| crystal | system | theory | remark | quadrupole coupling C_Q of ²H [MHz] | field-gradient asymmetry η |
|---|---|---|---|---|---|
| amorphous InGaZnO4 with a low mass density of 5.24 g cm⁻³ | H atom (neighbours In at 1.87 Å (which has 4 O), In at 1.90 Å (4 O); nearest O at 2.68 and 2.70 Å) at an O vacancy holding one H (charge +1; as H on metal; the missing O was bonded to 2 In and 1 Ga; nearest metals In at 2.0 Å, Ga at 2.0 Å, In at 2.1 Å, Ga at 3.0 Å and In at 3.5 Å) | r2SCAN | such values missed their lab check, which had only other elements; a learned potential made the glass | 0.059 | 0.28 |